Calculated properties

TaCl5* + H* → TaCl4* + HCl* at the Si-terminated (10-12) facet of TaSi2 with 13.8 H per nm² already preadsorbed, A = 1.53 nm²
functional: rev-vdW-DF2
remark: the surface itself rearranges; the layer rearranges into a higher form than its reference, and a lower one may exist; the barrier may be too low, as DFT didn't follow the whole path; DFT didn't follow the whole path
length of the breaking Ta-Cl bond in the transition state: 3.17 Å
length of the forming Cl-H bond in the transition state: 1.33 Å
imaginary frequency of the transition state (magnitude, rigid slab): 41 cm-1
transition-state net Bader charge of the adsorbate: -0.01 e
ZPE(TS) − ZPE(reactant state): -0.03 eV